Computed values

At the PBEsol level, NbMnFe (Imma) (ε_[100] = +2%, uniaxial) shows a V/N of 12.6 A^3/atom.